DFT results

crystal, space group, system, theory, remark, result
NiAl(110) (clean surface), -, "intact adsorbed HNEt2, adsorbed at a surface density of 1.08 × 10¹⁴ per cm²", r2SCAN on r2SCAN+rVV10 geometries, -, work function with the adsorbate 3.52 eV
amorphous In-Ga-Zn oxide (In:Ga:Zn = 4:2:3), -, "O atom (bonded to 1 In and 3 Zn; 2.79 Å from the defect) at interstitial H (charge -1; as H on metal; nearest metals In at 1.7 Å, In at 2.4 Å, In at 3.1 Å, Zn at 3.3 Å and Zn at 3.6 Å)", HSE06 on r2SCAN geometries, "such values missed their lab check; a learned potential made the glass; usually not the lowest form at this charge; the sign means little, as η is near 1", quadrupole coupling C_Q of ¹⁷O -1.75 MHz
alpha-Al2O3, R-3c, "N on O's site next to N on O's site, charge +2, spin 1, about C1 symmetry, nucleus: Al with 4 O at 1.74 to 2.08 Å and 2 N at 1.94 to 2.08 Å, 1.94 Å from the atom with the most spin", HSE06, the isotropic part lacks core polarization, principal ²⁷Al hyperfine value (smallest in size) -0.89 MHz; principal ²⁷Al hyperfine value (middle in size) -8.42 MHz; principal ²⁷Al hyperfine value (largest in size) -10.2 MHz
coherent epitaxial Co film on Au(110), -, -, r2SCAN+rVV10, "this method missed its lab check on wetting; includes a change of the substrate itself; a form with a torn or sheared substrate is lower; the reference is hcp Co, though this method puts fcc lower", "energy per atom to add monolayer 1 from the unstrained bulk metal (negative if it wets) 0.73 eV; change in surface energy from the first monolayer, against the bulk metal 0.99 J/m²"
defect complex of W_In and H near the interface of amorphous HfO2 on amorphous In3GaZn2O8, -, "z = 3.0 Å into amorphous In3GaZn2O8, with z = 0 at interface 1", r2SCAN, one site in one model; the passivant doesn't stay bonded at the defect; not checked against measurements, binding energy (positive if bound) relative to a free H atom (charge +3 before and after) 2.46 eV; binding energy (positive if bound) relative to a free H atom (Fermi level at the VBM of amorphous In3GaZn2O8) 3.94 eV; binding energy (positive if bound) relative to a free H atom (Fermi level at mid-gap of amorphous In3GaZn2O8) 3.35 eV; binding energy (positive if bound) relative to a free H atom (Fermi level at the CBM of amorphous In3GaZn2O8) 2.76 eV
α-cristobalite SiO2(101) with 4.9 single silanols per nm², -, "reaction O-SiMe2(NMe2)* + H → O-SiMe(NMe2)* + CH4 (ligand's removal by a hydrogen atom; following O-H* + SiMe2(NMe2)2 → O-SiMe2(NMe2)* + HNMe2; the grafted Si is bonded to one O of the surface), 1.63 nm² cell", HSE06-D3(BJ)//r2SCAN+rVV10, not checked against measurements, "adsorption energy before reaction (negative if bound) -0.02 eV; reaction energy (from the separated reactants to the separated products) -0.57 eV; reaction energy (from the separated reactants to the adsorbed products, before desorption) -0.77 eV; desorption energy of the gaseous product 0.20 eV"
clean Ru(0001) surface, -, "reaction [C6H17N2Si]* + Ti(NMe2)4 → NMe2* + [C6H17N2Si]Ti(NMe2)3* (Ti(NMe2)4 = tetrakis(dimethylamido)titanium) at a full inhibitor layer of bis(dimethylamino)dimethylsilane (bound by SiMe2(NMe2)2 → SiC6H17N2* + ½ H2; 1.9 per nm²), less one molecule per cell,, 1.57 nm² surface unit cell, gas-phase pressure of 10 Pa", transition-state theory on optB88-vdW//r2SCAN+rVV10, "not checked against measurements; from a constrained structure, not a true saddle; the final products' energy is unknown; with estimated vibrations", "log10 of the net rate per site in s⁻¹, ignoring competing reactions (150 °C) -22.8; log10 of the net rate per site in s⁻¹, ignoring competing reactions (250 °C) -19.5; log10 of the net rate per site in s⁻¹, ignoring competing reactions (350 °C) -17.5"
amorphous InGaZnO_x (In/Ga/Zn molar ratio 3/2/1), -, "O atom (bonded to 2 In, 1 Ga and 1 Zn; 3.18 Å from the defect) at an O vacancy (charge 0; the missing O was bonded to 2 In and 1 Ga; nearest metals In at 1.7 Å, In at 1.8 Å, Ga at 2.4 Å, In at 3.0 Å and Ga at 3.4 Å)", r2SCAN, not checked against measurements; a learned potential made the glass; with the core hole its sign may differ, initial-state O 1s binding-energy shift (relative to its element's mean in the defect-free film) 0.15 eV; initial-state O 1s binding-energy shift (relative to the same atom without the defect) -0.23 eV
Os(ads) on the CsCl-type OsAl(111) surface (Al termination), -, "lowest-energy termination, no surface reconstruction", RPBE, not checked against measurements; this ideal face wouldn't be stable in equilibrium; uses lower magnetic states in which it wasn't relaxed, "effective formation energy (against the bulk, stoichiometric crystal at 300 °C) -0.26 eV"
CoSi2 (cobalt disilicide), "Fm-3m, No. 225", "cleavage on the (111) plane, cubic fluorite phase, cleavage between two adjacent Si planes spaced 1.53 Å apart", r2SCAN, -, density of broken bonds 40.9 per nm²; longitudinal elastic stiffness along the plane's normal 336 GPa
a free-standing (-111) film of 5 cation layers cut from monoclinic (P21/c) HfO2, -, with 4 × (O added as a peroxide) on each face per 44 Å² cell, r2SCAN+rVV10, not checked against measurements, "mean cation Bader charge in cation layer 1 (counted from the surface, mean of both faces) 2.62 e; mean cation Bader charge in cation layer 2 (counted from the surface, mean of both faces) 2.65 e; mean cation Bader charge in cation layer 3 (counted from the surface, mean of both faces) 2.66 e"
gas-phase reaction Al(CH3)2Br → Al(CH3)2 + Br, -, -, a collision-limit estimate on PBE0-D3(BJ) with Lindemann falloff, not checked against measurements, "log10 of an upper bound on the rate constant in s⁻¹ (300 °C, in 100 Pa of N2) -23.2"
amorphous In-Zn oxide (In:Zn = 1:5), -, "Zn atom (bonded to 5 O at 2.00 to 2.19 Å), defect-free, quenched sample 2", LAK on r2SCAN geometries, such values missed their lab check; a learned potential made the glass, quadrupole coupling C_Q of ⁶⁷Zn -9.4 MHz
gas-phase reaction VBr3 → VBr2 + Br, -, -, a collision-limit estimate on CCSD(T)//PBE0-D3(BJ), not checked against measurements; the program warned about an electronic state, log10 of an upper bound on the high-pressure rate constant in s⁻¹ (200 °C) -14.2; log10 of an upper bound on the high-pressure rate constant in s⁻¹ (300 °C) -8.9; log10 of an upper bound on the high-pressure rate constant in s⁻¹ (400 °C) -5.3
Si-O cleavage by aqueous HF/H3PO4 in a SiF3-OSiH3 cluster representing SiO2, -, "microsolvated by 3 additional H2O, c(preassociated etchant) = 1 mol/L, associative path", LC-ωPBE-D3(BJ)/SMD//B3LYP-D4, this method missed its lab check; the change with temperature is unreliable, "log10 of the Eyring rate per bond in s⁻¹ (80 °C, 1 mol/L of preassociated etchant) 5.7; log10 of the Eyring rate per bond in s⁻¹ (160 °C, 1 mol/L of preassociated etchant) 5.2"
clean GaAs(001)-β2(2×4), -, "reaction H2(g) → H* + H* (dissociative adsorption) at the two atoms of one dimer (bare As and bare As), upper dimer, 2.55 nm² supercell", transition-state theory on ωB97M-V//r2SCAN+rVV10, r2SCAN+rVV10 missed its lab check on barriers, "log10 of the rate of crossing the barrier in s⁻¹ (from the gas at 1 Torr, per free site, 400 °C) -17.4; log10 of the rate of crossing the barrier in s⁻¹ (from the gas at 1 Torr, per free site, 550 °C) -13.4; log10 of the rate of crossing the barrier in s⁻¹ (from the gas at 1 Torr, per free site, 700 °C) -10.6"
freestanding (-111)-oriented monoclinic ZrO2 (P21/c) thin film with a thickness of 6 cation layers, -, "clean surfaces, 1 Sr substituting for Zr and 1 O vacancy per 44 Å² cell, dopants in the central layers", one-shot HSE06 on r2SCAN+rVV10 orbitals and geometries, not checked against measurements, solution energy (taking up rock-salt SrO and giving off monoclinic ZrO2) 1.453 eV per Sr
Ir (iridium), "Fm-3m, No. 225", Hf on Ir's site at the coherent twin boundary on (111), RPBE on r2SCAN geometries, not checked against measurements; the reference site may not be converged, "segregation energy (on the site nearest the fault plane, negative if bound) -0.094 eV; segregation energy (on the lowest site near the fault, negative if bound) -0.159 eV"
β-ZrF4(-111), -, "top Zr atom (originally bonded to 6 F) carrying 1 NMe2 (the surface has 1 F fewer), 1.80 nm² cell", r2SCAN+rVV10, -, Bader charge of the Zr atom 2.73 e; total Bader charge of the ligands -0.38 e; outward displacement of the Zr atom 0.00 Å; length of the Zr atom's shortest bond to the surface 2.04 Å; number of the Zr atom's remaining bonds to the surface 5
N_O in the TiN(001)/a-Al2O3/TiN(001) stack with 5.2 excess O per nm², -, "in amorphous Al2O3, 9.0 Å from the outermost electrode layer at interface 1, site with 3 Al nearest neighbours, areal density 8.6×10¹³ cm⁻²", LAK, one site in one model; not checked against measurements, formation energy at the electrode's Fermi level (against N2 molecules and O2 molecules) 5.05 eV
B-doped wurtzite Al0.75Sc0.25N with B on 8.33% of cation sites, -, "biaxially strained (-2%) (0001) film, single Al32Sc12B4N48 SQS, coherent polarization reversal through the layered hexagonal phase", HSE06 on r2SCAN+rVV10 geometries, -, theoretical band gap (at the transition state) 3.20 eV
amorphous In-Ga-Zn oxide (In:Ga:Zn = 3:1:2), -, "In atom (bonded to 6 O; 3.97 Å from the defect) at an O vacancy holding one H (charge +1; as H on metal; the missing O was bonded to 1 In and 3 Zn; nearest metals Zn at 2.0 Å, In at 2.1 Å, Zn at 2.4 Å, Zn at 2.5 Å and Zn at 3.4 Å)", r2SCAN, "such values missed their lab check, which had only other elements; a learned potential made the glass", quadrupole coupling C_Q of ¹¹⁵In -175 MHz; field-gradient asymmetry η 0.55
amorphous InGaZnO4 of low density (5.53 g/cm³), -, "O atom (neighbours Zn at 1.95 Å (which has 4 O), Zn at 1.95 Å (5 O), In at 2.04 Å (5 O); 2.46 Å from the defect) at interstitial H (charge -1; as H on metal; nearest metals In at 1.7 Å, Zn at 2.7 Å, In at 2.7 Å, Zn at 3.9 Å and Ga at 3.9 Å)", LAK on r2SCAN geometries, such values missed their lab check; a learned potential made the glass; usually not the lowest form at this charge; includes a lasting rearrangement of the glass, quadrupole coupling C_Q of ¹⁷O 4.23 MHz; field-gradient asymmetry η 0.70
gaseous SbH(vinyl), -, name: hydrido(vinyl)antimony, ωB97M-V//ωB97X-D3(BJ), not checked against measurements, adiabatic electron affinity 1.29 eV